1. hydroxylated (101) face of α-cristobalite SiO$_{2}$ with 4.9 OH nm⁻² present as single silanols, band of the O-H stretch of weakly hydrogen-bonded OH bonded to Si (one mode per cell) at the reacting site before the step O-MoCl4* + H2O → O-MoCl3(OH)* + HCl (earlier: MoCl5 binds at O-H and loses Cl as HCl), 1.6 nm² supercell: DFT (PBEsol) (remark: not checked against measurements) IR intensity per cell from the dynamic dipole normal to the surface 3.4 km/mol
2. amorphous InGaZnO$_{4}$ surface with 6.9 OH groups per nm², band of the rock of CH3 bonded to N (mixed with the antisymmetric N-C stretch of CH3 bonded to N; the 4th highest in wavenumber of 4 such; one mode per cell) at the reacting site before the step O-H* + O-SiMe2(NMe2)* → (O)2SiMe2* + HNMe2 (earlier: SiMe2(NMe2)2 binds at O-H and loses NMe2 as HNMe2), 1.2 nm² supercell: DFT (PBEsol) (remark: not checked against measurements; one small patch, and a learned potential made the glass) IR intensity per cell from the dynamic dipole normal to the surface 1.9 km/mol
3. adsorbate-free Ru(0001), band of the rock of CH3 bonded to O (2 modes per cell) at the reacting site before the step OMe* → H2C=O* + H* (earlier: OMe is adsorbed alone), 1.0 nm² supercell: r2SCAN+rVV10 (remark: not checked against measurements) IR intensity per cell from the dynamic dipole normal to the surface 0.0 km/mol
4. adsorbate-free Al(111), band of the symmetric Al-Si stretch of Si bonded to three Al and two C (mixed with the motion of the slab's own bonds; one mode per cell) at the reacting site after the step SiMe3* → SiMe2* + Me* (earlier: SiMe3(NMe2) dissociates at its bond to NMe2), 1.1 nm² supercell: r2SCAN+rVV10 (remark: not checked against measurements; the product may have lower forms) IR intensity per cell from the dynamic dipole normal to the surface 0.1 km/mol
5. Si(100)-(2×1), with one H on each dimer atom, band of the bend of SiH bonded to three Si (4 modes per cell) at the reacting site before the step Si-H* + SiMe3Cl → Si-SiMe3* + HCl, 1.2 nm² cell: r2SCAN+rVV10 (remark: not checked against measurements) IR intensity per cell from the dynamic dipole normal to the surface 0.5 km/mol
6. AlN(10$\bar{1}$0) fully covered with Al–NH$_{2}$ and N–H groups (one adsorbate per top-layer Al or N), band of the Si-N stretch of NH bonded to Al and Si (mixed with the skeletal bend at Si bonded to three C and N; one mode per cell) at the reacting site after the step N-H* + SiMe3(NMe2) → N-SiMe3* + HNMe2, 0.9 nm² supercell: DFT (PBEsol) (remark: not checked against measurements; the product may have lower forms; rough, from few k-points) in-plane infrared intensity I$_{x}$ + I$_{y}$ per cell 5.9 km/mol
7. (0001)-oriented α-Al$_{2}$O$_{3}$ with a hydroxylated surface (15.3 bridging OH sites/nm²), band of the umbrella of CH3 bonded to Al (the higher in wavenumber of 2 such; 4 modes per cell) at the reacting site after the step O-SiMe3* + Al2Me6 → O-Al2Me5* + SiMe4 (earlier: SiMe3(NMe2) binds at O-H and loses NMe2 as HNMe2), 1.4 nm² supercell: DFT (PBEsol) (remark: not checked against measurements; the product may have lower forms) IR intensity per cell from the dynamic dipole normal to the surface 51 km/mol
8. adsorbate-free Mo(110), band of the antisymmetric C-H stretch of CH3 bonded to O (2 modes per cell) at the reacting site before the step OMe* + H* → MeOH (earlier: MeOH dissociates at a bond to H), 1.1 nm² supercell: rev-vdW-DF2 (remark: not checked against measurements) IR intensity per cell from the dynamic dipole normal to the surface 0.1 km/mol
9. (0001) surface of β-Si$_{3}$N$_{4}$ bearing 6.0 NH$_{2}$ and 6.0 NH per square nanometer, band of the twist of NH2 bonded to two Si (mixed with the Mo-N stretch of N bonded to Mo and Si; one mode per cell) at the reacting site after the step N-H* + MoF6 → N-MoF5* + HF, 1.5 nm² supercell: DFT (PBEsol) (remark: not checked against measurements; other bonds also changed, which the equation doesn't show; the product may have lower forms; rough, from few k-points) in-plane infrared intensity I$_{x}$ + I$_{y}$ per cell 90 km/mol
10. dimerized Ge(100)-(2×1) slab with one Ge–SH and one Ge–H bond per dimer (all Ge–SH on the same side of the row), band of the torsion of SH bonded to Ge (one mode per cell) at the reacting site after the step S-H* + SiMe3(NMe2) → S-SiMe3* + HNMe2, 1.3 nm² supercell: rev-vdW-DF2 (remark: not checked against measurements; the product may have lower forms) IR intensity per cell from the dynamic dipole normal to the surface 1.4 km/mol
11. bare W(110), band of the antisymmetric Mo-Cl stretch of Cl bonded to Mo and W (one mode per cell) at the reacting site after the step MoCl5 → MoCl4* + Cl*, 1.1 nm² cell: r2SCAN+rVV10 (remark: not checked against measurements; the product may have lower forms) IR intensity per cell from the dynamic dipole normal to the surface 0.0 km/mol
12. amorphous HfO2 with 6.7 OH per nm², band of the bend of OH bonded to two Hf (the highest in wavenumber of 4 such; one mode per cell) at the reacting site after the step O-H* + MoO2Cl2 → O-MoO2Cl* + HCl, 1.2 nm² cell: rev-vdW-DF2 (remark: not checked against measurements; one small patch, and a learned potential made the glass; the product may have lower forms) IR intensity per cell from the dynamic dipole normal to the surface 16 km/mol